Simulation summary

We ran HSE06 on O_i near the o-HfO2(100)/a-SiO2 interface (1.3 Å into the amorphous SiO2 from interface 1, bonded to 1 O + 1 Si at charge 0, bonded to 1 Hf + 1 Si at charge -2) (remark: one site in one model; a metastable level; this method missed its lab check) and found that its (0/-1) charge transition level above the VBM of orthorhombic HfO2 is 2.81 eV, its transition level below conduction band of orthorhombic HfO2 (0/-1) is 3.22 eV, its thermodynamic transition level ε(0/-1) relative to the valence band maximum of amorphous SiO2 is 3.35 eV, its (0/-1) charge transition level below the CBM of amorphous SiO2 is 4.12 eV, its (-1/-2) charge transition level above the VBM of orthorhombic HfO2 is 1.54 eV and its transition level below conduction band of orthorhombic HfO2 (-1/-2) is 4.50 eV.